Relaxed structures from a DFT study of Al on Si's site next to interstitial C in SiC (P63mc)

They can include metastable forms and reference structures, such as a clean host or a free molecule. Learned potentials proposed many of the starting structures, and made any amorphous part.

A periodic cell (AlC201Si199, charge -1), relaxed in r2SCAN:
401
Lattice="15.3893 0 0 -7.6947 13.3275 0 0 0 20.1545" pbc="T T T"
Si -0.001 0.001 0
Si 3.077 0.001 0
Si 9.234 -0.001 -0.001
Si 12.31 -0.001 -0.002
Si -1.539 2.667 -0.002
Si 1.538 2.667 0
Si 4.616 2.667 -0.002
Si 10.772 2.666 -0.002
Si -3.077 5.332 -0.001
Si 0 5.332 0.001
Si 3.078 5.332 0
Si 6.155 5.332 -0.002
Si -1.538 7.997 0.001
Si 1.539 7.996 0.001
Si 4.616 7.996 0
Si 7.693 7.997 -0.002
Si -6.157 10.662 0
Si -3.077 10.662 0
Si 0.001 10.661 0.001
Si 3.078 10.661 0.001
Si 6.154 10.662 0
C 0 0 1.886
C 3.077 0 1.887
C -1.536 2.667 1.884
C 1.539 2.666 1.887
C 4.615 2.667 1.884
C 7.693 2.664 1.881
C 10.774 2.665 1.883
C -3.077 5.332 1.885
C 0.001 5.332 1.889
C 3.078 5.331 1.889
C 6.154 5.332 1.884
C 9.234 5.333 1.881
C -4.615 7.999 1.882
C -1.538 7.997 1.888
C 1.539 7.996 1.89
C 4.617 7.996 1.889
C 7.693 7.998 1.884
C -6.157 10.663 1.887
C -3.078 10.662 1.887
C 0 10.661 1.888
C 3.078 10.661 1.889
C 6.155 10.661 1.887
C -1.54 13.325 1.882
C 1.538 13.326 1.885
C 4.617 13.325 1.884
Si 0.001 1.777 2.518
Si 3.078 1.777 2.519
Si 6.152 1.774 2.511
Si 9.234 1.776 2.516
Si 12.316 1.774 2.512
Si -1.54 4.443 2.521
Si 1.539 4.443 2.521
Si 4.618 4.442 2.52
Si 7.693 4.443 2.511
Si 10.773 4.443 2.516
Si -3.078 7.109 2.519
Si 0 7.108 2.522
Si 3.078 7.108 2.522
Si 6.157 7.107 2.52
Si 9.235 7.113 2.511
Si -4.617 9.774 2.518
Si -1.539 9.774 2.52
Si 1.539 9.774 2.522
Si 4.617 9.773 2.521
Si 7.694 9.774 2.519
Si -6.157 12.44 2.519
Si -3.079 12.439 2.518
Si -0.001 12.439 2.519
Si 3.077 12.439 2.521
Si 6.156 12.438 2.518
C 0.003 1.777 4.41
C 3.077 1.777 4.412
C 6.147 1.77 4.395
C 9.233 1.777 4.404
C 12.324 1.77 4.396
C -1.54 4.444 4.415
C 1.539 4.443 4.415
C 4.618 4.441 4.415
C 7.691 4.444 4.396
C 10.772 4.443 4.404
C -3.079 7.111 4.411
C 0 7.109 4.416
C 3.079 7.107 4.416
C 6.157 7.108 4.415
C 9.236 7.119 4.395
C -4.618 9.776 4.409
C -1.54 9.774 4.413
C 1.539 9.773 4.416
C 4.617 9.773 4.415
C 7.695 9.774 4.412
C -6.157 12.44 4.412
C -3.081 12.438 4.409
C -0.003 12.438 4.411
C 3.076 12.439 4.415
C 6.158 12.436 4.41
Si -0.001 0 5.037
Si 3.077 0 5.036
Si 6.152 -0.001 5.036
Si 9.229 0.003 5.04
Si -1.536 2.664 5.038
Si 1.54 2.664 5.038
Si 4.618 2.661 5.036
Si 7.682 2.665 5.016
Si 10.79 2.656 5.019
Si -0.001 5.33 5.041
Si 3.08 5.329 5.04
Si 6.161 5.328 5.04
Si 9.228 5.342 5.016
Si 12.306 5.334 5.04
Si -4.618 8 5.036
Si -1.541 7.998 5.039
Si 1.539 7.996 5.04
Si 4.619 7.996 5.04
Si 7.699 7.997 5.036
Si -6.156 10.663 5.036
Si -3.081 10.664 5.035
Si -0.002 10.663 5.039
Si 3.078 10.664 5.041
Si 6.158 10.662 5.038
Si 4.62 13.326 5.038
C 0 0 6.925
C 3.075 -0.001 6.924
C 10.828 2.633 6.881
C -1.527 2.665 6.92
C 1.544 2.664 6.925
C 4.616 2.661 6.925
C 7.675 2.669 6.876
C -3.082 5.341 6.925
C 0.002 5.332 6.929
C 3.081 5.329 6.929
C 6.157 5.33 6.933
C 9.22 5.347 6.876
C -4.616 8.002 6.921
C -1.538 8 6.927
C 1.541 7.995 6.928
C 4.62 7.995 6.929
C 7.698 8 6.925
C -6.157 10.665 6.924
C -3.082 10.664 6.921
C -0.002 10.66 6.927
C 3.078 10.66 6.929
C 6.159 10.659 6.925
C -1.544 13.324 6.921
C 1.529 13.326 6.925
C 4.623 13.317 6.92
Si 6.168 3.543 7.544
Si 9.31 3.51 7.476
Si 7.71 6.215 7.544
Si 1.537 0.888 7.556
Si 4.616 0.883 7.555
Si 7.692 0.898 7.567
Si 10.767 0.875 7.561
Si 13.846 0.891 7.555
Si 3.082 3.549 7.556
Si 0.005 3.551 7.558
Si 12.321 3.565 7.561
Si -1.54 6.222 7.56
Si 1.542 6.217 7.558
Si 4.624 6.215 7.559
Si 10.763 6.217 7.567
Si -3.079 8.89 7.556
Si 0.001 8.884 7.558
Si 3.082 8.883 7.558
Si 6.162 8.884 7.556
Si 9.238 8.889 7.555
Si -1.544 11.549 7.556
Si 4.622 11.548 7.558
Si -4.618 11.552 7.556
Si 1.536 11.55 7.56
Si 7.694 11.552 7.556
C 8.995 2.917 9.224
C 9.666 4.079 9.224
C 10.777 0.758 9.42
C 12.427 3.615 9.42
C 7.61 0.744 9.465
C 1.533 0.889 9.454
C 4.601 0.874 9.456
C 13.846 0.891 9.453
C 3.081 3.55 9.453
C 6.144 3.528 9.452
C 0.032 3.556 9.454
C -1.511 6.243 9.454
C 1.555 6.217 9.454
C 4.639 6.207 9.455
C 7.711 6.243 9.452
C 10.856 6.365 9.465
C -3.052 8.921 9.453
C 0.011 8.879 9.453
C 3.088 8.872 9.454
C 6.161 8.885 9.453
C 9.238 8.906 9.456
C -1.557 11.51 9.453
C 1.533 11.515 9.454
C 4.631 11.522 9.454
C -4.621 11.553 9.455
C 7.692 11.556 9.454
Si 15.38 0.006 10.075
Si 7.533 2.467 10.142
Al 10.906 2.589 10.085
Si -1.513 2.681 10.07
Si 1.547 2.665 10.076
Si 4.601 2.654 10.076
Si 0.013 5.334 10.073
Si 3.092 5.326 10.074
Si 6.185 5.314 10.075
Si -3.05 5.356 10.066
Si 9.325 5.57 10.142
Si -1.528 8.007 10.075
Si 1.547 7.992 10.074
Si 4.628 7.987 10.074
Si 7.697 8.016 10.076
Si -4.578 8.076 10.086
Si -0.003 10.647 10.075
Si 3.082 10.65 10.073
Si -6.161 10.675 10.077
Si -3.081 10.664 10.079
Si 6.16 10.655 10.076
Si -4.63 13.326 10.077
Si -1.588 13.255 10.086
Si 1.531 13.291 10.066
Si 4.616 13.297 10.07
C 3.071 -0.001 11.971
C 12.31 -0.001 11.969
C 15.385 0.003 11.968
C 7.676 2.642 11.999
C -1.539 2.668 11.969
C 1.539 2.665 11.968
C 4.612 2.659 11.971
C 10.762 2.671 12.041
C -3.074 5.339 11.967
C 0.004 5.332 11.966
C 3.084 5.328 11.966
C 6.164 5.327 11.964
C 9.244 5.359 11.999
C -4.612 8.019 11.981
C -1.537 8.001 11.968
C 1.543 7.994 11.966
C 4.622 7.993 11.966
C 7.698 8.004 11.971
C -6.158 10.668 11.971
C -3.082 10.665 11.973
C -0.003 10.658 11.968
C 3.079 10.658 11.966
C 6.156 10.663 11.968
C -1.556 13.312 11.981
C 1.534 13.32 11.967
Si -0.005 1.78 12.597
Si 3.072 1.775 12.6
Si 6.138 1.76 12.623
Si 9.242 1.771 12.605
Si 12.301 1.783 12.607
Si -1.539 4.445 12.594
Si 1.541 4.442 12.595
Si 4.621 4.438 12.595
Si 7.7 4.439 12.587
Si 10.782 4.439 12.605
Si -3.076 7.113 12.598
Si 0.001 7.108 12.594
Si 3.082 7.106 12.594
Si 6.162 7.107 12.595
Si 9.239 7.132 12.622
Si -4.618 9.785 12.609
Si -1.541 9.775 12.599
Si 1.539 9.772 12.594
Si 4.618 9.772 12.595
Si 7.693 9.78 12.6
Si -6.163 12.443 12.599
Si -3.088 12.435 12.609
Si -0.003 12.435 12.598
Si 3.076 12.438 12.594
Si 6.15 12.442 12.597
C 0 1.778 14.495
C 3.075 1.777 14.497
C 6.146 1.77 14.51
C 9.226 1.77 14.506
C 12.317 1.774 14.505
C -1.539 4.444 14.494
C 1.54 4.443 14.492
C 4.619 4.441 14.492
C 7.699 4.44 14.489
C 10.775 4.452 14.506
C -3.078 7.113 14.497
C 0 7.109 14.492
C 3.079 7.107 14.492
C 6.159 7.107 14.492
C 9.235 7.12 14.51
C -4.619 9.78 14.503
C -1.541 9.775 14.496
C 1.538 9.773 14.492
C 4.617 9.772 14.492
C 7.694 9.776 14.497
C -6.159 12.441 14.497
C -3.085 12.438 14.503
C -0.004 12.437 14.497
C 3.077 12.438 14.494
C 6.155 12.439 14.495
Si 3.073 0 15.12
Si 12.311 0 15.118
Si 15.386 0.002 15.117
Si -1.539 2.666 15.118
Si 1.537 2.666 15.116
Si 4.612 2.664 15.121
Si 7.694 2.662 15.118
Si 10.771 2.666 15.113
Si -3.077 5.334 15.119
Si 0 5.331 15.114
Si 3.079 5.33 15.114
Si 6.16 5.329 15.112
Si 9.237 5.334 15.118
Si -4.614 8.002 15.123
Si -1.539 7.998 15.116
Si 1.54 7.996 15.114
Si 4.618 7.996 15.114
Si 7.693 8.001 15.121
Si -6.158 10.666 15.12
Si -3.079 10.663 15.122
Si -0.001 10.661 15.116
Si 3.077 10.662 15.114
Si 6.154 10.664 15.116
Si -1.543 13.322 15.123
Si 1.536 13.325 15.119
C -0.002 0.001 17.007
C 3.076 0.001 17.009
C -1.538 2.667 17.008
C 1.538 2.667 17.006
C 4.614 2.666 17.009
C 7.692 2.666 17.007
C 10.772 2.666 17.006
C -3.076 5.333 17.008
C 0.001 5.332 17.005
C 3.078 5.331 17.004
C 6.156 5.331 17.003
C 9.232 5.333 17.007
C -4.615 7.999 17.01
C -1.538 7.997 17.006
C 1.54 7.996 17.004
C 4.617 7.996 17.004
C 7.693 7.998 17.009
C -6.157 10.664 17.009
C -3.078 10.662 17.01
C 0 10.661 17.006
C 3.078 10.661 17.005
C 6.154 10.662 17.006
C -1.54 13.325 17.01
C 1.538 13.325 17.008
C 4.616 13.326 17.008
Si 1.537 0.89 17.637
Si 4.616 0.888 17.637
Si 7.695 0.888 17.636
Si 10.771 0.889 17.635
Si 13.849 0.89 17.636
Si 0 3.555 17.636
Si 3.076 3.555 17.636
Si 6.155 3.554 17.636
Si 9.233 3.554 17.635
Si 12.311 3.555 17.635
Si -1.538 6.22 17.637
Si 1.539 6.22 17.635
Si 4.617 6.219 17.633
Si 7.694 6.22 17.636
Si 10.773 6.22 17.636
Si -3.076 8.885 17.638
Si 0.001 8.885 17.636
Si 3.078 8.885 17.635
Si 6.154 8.886 17.636
Si 9.233 8.886 17.637
Si -1.538 11.549 17.638
Si 1.539 11.549 17.637
Si -4.618 11.551 17.638
Si 4.615 11.55 17.636
Si 7.693 11.552 17.637
C 1.538 0.89 19.531
C 4.616 0.889 19.531
C 7.694 0.888 19.53
C 10.772 0.888 19.53
C 13.85 0.889 19.531
C 0.001 3.556 19.531
C 3.077 3.555 19.53
C 6.155 3.555 19.529
C 9.233 3.554 19.529
C 12.312 3.555 19.53
C -1.537 6.22 19.531
C 1.539 6.22 19.531
C 4.616 6.22 19.529
C 7.693 6.22 19.529
C 10.773 6.22 19.53
C -3.076 8.885 19.531
C 0.001 8.884 19.531
C 3.078 8.885 19.531
C 6.154 8.886 19.53
C 9.233 8.886 19.531
C -1.538 11.549 19.531
C 1.539 11.549 19.531
C 4.616 11.549 19.531
C -4.617 11.551 19.532
C 7.693 11.551 19.531
Si 7.695 2.665 20.151
Si 9.234 5.331 20.151
Si -4.616 7.997 20.152
Si -1.539 13.326 20.152
